Compound	Symmetry	Method	Result
ZrCs$_{2}$Br$_{5}$Cl	Cm, no. 8	DFT-r2SCAN	volume 36 Å³ per atom
AlTiHf$_{2}$C$_{4}$	Pmmm, no. 47	PET-OMAD-S (machine-learned potential)	formation energy -0.5 eV per atom
GaNaSe$_{2}$	P$\bar{3}$m1, no. 164	DFT-PBEsol	formation energy -0.7 eV per atom
SnMgPAs	I2$_{1}$2$_{1}$2$_{1}$, no. 24	DFT-PBEsol	lowest optical phonon at the zone centre (negative if imaginary) 68.46 cm⁻¹
HgIn4As4S	R3m	HISS	volume 27 Å³ per atom
PtAuAl2	Fm-3m	DFT-PBEsol	bulk modulus 171 GPa
K$_{3}$AuO (potassium auride oxide)	Pm$\bar{3}$m, no. 221	DFT-PBEsol	lowest optical phonon at the zone centre (negative if imaginary) 45.58 cm⁻¹
TaGaBa$_{2}$O$_{6}$	Fm$\bar{3}$m, no. 225	r2SCAN+D3(BJ)-ATM	electron effective mass 1.22 electron masses